Simulation summary

DFT-r2SCAN gives the (100) surface plane of NiCo3 [I4/mmm, tetragonal] (5.2 Å thick) a magnetization M of 1.68 μB/atom. DFT (LDA) gives the (11-20) surface of MgCdZn2Te4 [P3m1] (8.8 Å film) (remark: doubtful: it includes the strain energy of another functional's geometry) an E_surf of 0.37 J/m². r2SCAN+rVV10 gives NaGeP [P63mc, hexagonal] an E_f of -0.36 eV atom⁻¹. DFT-PBEsol gives Cd substituting for Ca in Sr2CaAu2 [P4/mbm] (1 in 6) a substitution energy of 0.06 eV. r2SCAN+D4 predicts that the (100) surface of MgAgCu2 [I-4m2] (3.8 Å film) has an E_surf of 1.27 J/m². DFT-HSE06 gives the (110) surface of Ta5W [P4/mmm] (9.2 Å film) (remark: doubtful: it includes the strain energy of another functional's geometry) an E_surf of 2.70 J/m². PET-OMat-S (machine-learned potential) gives a neutral Y vacancy (16-fold site) in Y2Rh5P2 [P4/mmm] (36-atom cell, from the pure elements) a defect formation energy of 4.39 eV. r2SCAN+rVV10 gives Co4ScY3Mg6 [Cm, monoclinic] a near-Fermi-level density of states (DOS, window half-width ≈ 0.4 eV) of 0.749 states/eV per atom and an E_mix (ref. Mg3Y2Co2 and Mg3Sc2Co2, both Cmmm) of 9.916 meV atom⁻¹. DFT-PBEsol predicts that Zn3Be2Se5 [R3m, rhombohedral] has an E_f of -0.68 eV atom⁻¹. DFT-PBEsol gives a P atom occupying an As lattice site (PAs) in Zr3CAs [Cmcm, orthorhombic] (1 out of 6) a near-Fermi-level density of states (DOS, window half-width ≈ 0.4 eV) of 0.441 states/eV per atom. MS2 gives a Hf atom occupying a Sr lattice site (HfSr) in scheelite-type strontium molybdate(VI) [I41/a, tetragonal] (1 out of 4) a calculated widest band gap in the vicinity of the Fermi level of 2.538 eV and a calculated HOMO-LUMO gap of 0.240 eV. DFT-HSE06 gives an I atom occupying a S lattice site (IS) in Pb7S2Se5 [C2/m, monoclinic] (1 out of 6) (remark: doubtful: it includes the strain energy of another functional's geometry) a substitution energy of 0.62 eV. MS1 predicts that a neutral Ga-site vacancy (VGa) in Ga2Au8Mg [P-1, triclinic] (33-atom host supercell, chemical potentials taken from the elemental phases) (remark: doubtful: it includes the strain energy of another functional's geometry) has a defect formation energy of 0.88 eV. DFT-r2SCAN predicts that a (11-20) film of Ag5Al (about 9 Å thick ({110} on the underlying cubic axes)) has a near-Fermi-level density of states (DOS, window half-width ≈ 0.2 eV) of 0.335 states/eV per atom. DFT-r2SCAN predicts that the (311) surface of ScRh3 [Pm-3m] (4.7 Å film) has a near-Fermi-level density of states (DOS, window half-width ≈ 0.2 eV) of 1.561 states/eV per atom. DFT-HSE06 predicts that a film, in (100) orientation, of AuPtLaSi2 (around 11 Å in thickness, indices relative to the ordered structure's axes) has a calculated energy band gap of 0.00 eV. PET-OMat-S (machine-learned potential) predicts that a neutral Al-on-Rh antisite in Mg2RhAl3 [P63/mmc] (36-atom cell, from the pure elements) has a defect formation energy of 2.61 eV. DFT-PBEsol gives the (110) surface plane of CoCrV2 [P4/mmm, tetragonal] (4.1 Å thick) a work function of 4.63 eV. DFT-r2SCAN gives a C atom occupying a N lattice site (CN) (next to 1 Ge and 3 Si) in ZrGe2Si3N8 [Imm2, orthorhombic] (1 out of 16) an a-axis length of 5.748 angstrom, a b-axis length of 5.861 angstrom, a unit-cell edge length c of 8.202 angstrom, a mean distance between the dopant and its 4 nearest neighbours of 2.020 angstrom and a volume change per atom of 0.963 %. DFT-PBEsol predicts that tricalcium dinitride (Ca3N2) [C2/m, monoclinic] has a cell volume per atom of 16.8 Å3/atom. DFT-PBEsol predicts that the (100) surface plane of potassium cuprate(III) (KCuO2) [Cmcm, orthorhombic] (6.7 Å thick) has an E_vac − E_CBM of 3.79 eV. DFT-HSE06 predicts that the (100) surface plane of AgLiSO4 [I-4, tetragonal] (7.6 Å thick) has a calculated energy band gap of 4.70 eV. rMS-RPBEl predicts that Zr6RuSe2 [P-62m] has a calculated energy band gap of 0.00 eV. DFT-r2SCAN predicts that stannite HgCu2SiTe4 has an E_f of -0.15 eV atom⁻¹.